{"formula": "CuIn2Bi2", "sg": "C2/c", "xc": "DFT-LDA", "remark": "doubtful", "density of states within about 0.4 eV of the Fermi level [states/eV per atom]": 0.378}
{"formula": "TaAg5Pt3", "sg": "Imm2", "xc": "PET-OMAD-S (machine-learned potential)", "shear modulus (Hill average) [GPa]": 52.43, "Young's modulus (Hill average) [GPa]": 141.8, "highest zone-centre vibration of the computed cell [cm⁻¹]": 183.8, "Poisson's ratio (Hill average)": 0.352, "longitudinal speed of sound in a polycrystal [km/s]": 3.915, "transverse speed of sound in a polycrystal [km/s]": 1.870}
{"formula": "Sr2OsH6", "sg": "Fm-3m", "case": "(110) surface plane, film thickness 8.0 Å", "xc": "HSE", "calculated smallest direct gap [eV]": 2.475}
{"formula": "Cr2Mn", "sg": "P-3m1", "case": "(10-11) surface plane, film thickness 9.9 Å", "xc": "GGA-PBEsol", "work function [eV]": 4.07}